Computed values

GGA-PBE run on tetragonal ordered Zr0.5Ti0.5O2 in P-4m2 (remark: doubtful: it includes the strain energy of another functional's geometry) finished: E_form = -3.1 eV/atom [lab value: ZrTiO4 (Pbcn): formation enthalpy = -2024.1 kJ/mol (298 K)]
PBE+D3(BJ) run on rhombohedral Hg6ZnSeTe6 in R3m (remark: doubtful: it includes the strain energy of another functional's geometry) finished: E_form = -0.1 eV/atom
GGA-PBEsol run on orthorhombic TiNiAl2 in Pmc2_1 finished: E_form = -0.3 eV/atom
LDA run on monoclinic Sn4S2SeTe in C2/m finished: E_form = -0.5 eV/atom